First-principles data

We ran optB88-vdW//rev-vdW-DF2 on CH3CH2C(C)(O)CHCHC adsorbed on Rh(211) (remark: the same calculation in rev-vdW-DF2 missed its lab check) and found that its ΔE_f (vs. CH4(g), H2O(g), H2(g)) is 6.09 eV.
When atomic Ti adsorbed on Si/Ti-terminated Ti5Si3(0001) is calculated with RPBE//rev-vdW-DF2 (remark: the same calculation in rev-vdW-DF2 missed its lab check; its magnetic state may differ from rev-vdW-DF2's), the formation energy relative to Ti(s) is -0.03 eV.
We ran optB88-vdW//rev-vdW-DF2 on c-CH2CHCHCHCHCHCHCH/Cu(111) (remark: the same calculation in rev-vdW-DF2 missed its lab check) and found that its formation energy relative to CH4(g) and H2(g) is 8.64 eV.
When F on O's site in amorphous In-Ga-Zn oxide (In:Ga:Zn = 1:2:1) (at an O site originally bonded to Ga at 1.88 Å, Ga at 1.93 Å, Ga at 1.98 Å, Fermi level at the conduction band minimum, against ½F2 and ½O2) is calculated with HSE06 (relaxed in HSE06) (remark: a learned potential made the glass; not checked against measurements; one site in one model), the E_form, charge state +1 is -0.80 eV.
When an O vacancy near the interface of a HfO2 and SiO2 bilayer on Si(001), HfO2 outermost (2.2 Å into the amorphous SiO2 from interface 1, the upper (001) face of Si against SiO2, at a site bonded to 2 Si, Fermi level at the VBM of Si, against O2 molecules) is calculated with HSE06 hybrid DFT (remark: one site in one model; not checked against measurements), the E_form(q = 0) is 5.46 eV.
We ran HSE06 (relaxed in HSE06) on Cl_O in amorphous In-Ga-Zn-O (In:Ga:Zn = 4:2:3) (in place of an O atom that was bonded to Ga at 1.89 and 1.92 Å and In at 2.29 and 2.30 Å, Fermi level at the bottom of the conduction band, with 1/2 Cl2 and 1/2 O2 as references) (remark: a learned potential made the glass; not checked against measurements; one site in one model) and found that its E_form, charge state +1 is 2.37 eV.
When an O vacancy near the interface of amorphous ZrO2 on amorphous Al2O3 (1.1 Å into the amorphous Al2O3 from interface 2, at a site bonded to 2 Al + 1 Zr, Fermi level at the VBM of amorphous ZrO2, against O2 molecules) is calculated with HSE06 hybrid DFT (remark: one site in one model; not checked against measurements), the E_form(q = +1) is 2.34 eV and the E_form(q = 0) is 6.04 eV.
When self-trapped holes (a peroxide at charge +2) in amorphous In-Ga-Zn oxide (In:Ga:Zn = 2:1:2) (on atoms within a few Å of an O site at the top of the valence band, originally bonded to Ga at 1.90 Å, Zn at 1.94 Å, Zn at 2.04 Å, In at 2.11 Å, Fermi level at the conduction band minimum, against the perfect film) is calculated with r2SCAN meta-GGA (remark: a learned potential made the glass; not checked against measurements, and a related check on crystals missed; a single hole may be bound too weakly; one site in one model; includes a lasting rearrangement of the glass; the holes would rather be in the valence band), the E_form, charge state +1 is 1.36 eV.
We ran rev-vdW-DF2 on surface-bound Hf(N(CH3)2)(NH) on HfN (100), Hf/N-terminated (remark: this method missed its lab check; the program warned about an electronic state) and found that its formation energy taking Hf(s), CH4(g), NH3(g) and H2(g) as the reference states is -0.46 eV.
When one H2O inserted into the amorphous InGaZnO4 network as either an intact molecule or a pair of hydroxyls (at a site beside a void where it rests at charge 0 as two hydroxyls, with O bonded to Zn at 2.03 Å, Zn at 2.20 Å, In at 2.29 Å, and O bonded to In at 2.18 Å, In at 2.19 Å, Fermi level at the conduction band minimum, against water vapour) is calculated with r2SCAN meta-GGA (remark: a learned potential made the glass; not checked against measurements, and a related check on crystals missed; without dispersion; one site in one model), the E_form, charge state 0 is -1.47 eV.
When N_O in amorphous In-Ga-Zn-O (In:Ga:Zn = 4:1:1) (O site, originally CN = 3 with r(O–In) = 2.07, 2.10, 2.23 Å, E_C − E_F = 0, w.r.t. ½N2 and ½O2) is calculated with HISS (remark: a learned potential made the glass; not checked against measurements, and a related check on crystals missed; one site in one model), the E_form, charge state +1 is 4.96 eV and the E_form, charge state -1 is 4.25 eV.
We ran r²SCAN+rVV10//rev-vdW-DF2 on CCHCHC on CN/Ru(0001) at a precoverage of 2.0 CN/nm² (1.02 nm² surface supercell) (remark: the same calculation in rev-vdW-DF2 missed its lab check on clean surfaces) and found that its formation energy relative to CH4(g) and H2(g) is 3.95 eV and its shift in adsorption energy vs. the clean surface (positive if weaker) is 0.14 eV.
We ran DD-PBE0 on interstitial oxygen in amorphous indium gallium zinc oxide (In:Ga:Zn = 3:1:1) (peroxide site, bond lengths at q = 0: O–In 2.19 and 2.25 Å on one end, O–Zn 2.05 Å and O–In 2.23 Å on the other, E_F = E_C, μ_O = ½E(O2)) (remark: a learned potential made the glass; not checked against measurements, and a related check on crystals missed; a single hole may be bound too weakly; one site in one model) and found that its E_form, charge state -1 is 0.32 eV.
We ran RPBE//rev-vdW-DF2 on HCO on Pt(111) (remark: the same calculation in rev-vdW-DF2 missed its lab check) and found that its ΔE_f (vs. CH4(g), H2O(g), H2(g)) is 1.85 eV.
We ran DD-PBE0 on F_O in amorphous In-Ga-Zn-O (In:Ga:Zn = 2:1:1) (O site with original O–In bond lengths of 2.10, 2.17, 2.19 and 2.38 Å, E_F at the CBM, referenced to ½F2 and ½O2) (remark: a learned potential made the glass; not checked against measurements; one site in one model; the ion has left its site, so it's more like an interstitial near a neutral vacancy) and found that its E_form, charge state -1 is 0.35 eV.
When TiCp adsorbed on N/Ti-terminated TiN(100) is calculated with RPBE//rev-vdW-DF2 (remark: the same calculation in rev-vdW-DF2 missed its lab check), the formation energy (reference species: Ti(s), CH4(g), H2(g)) is 6.37 eV.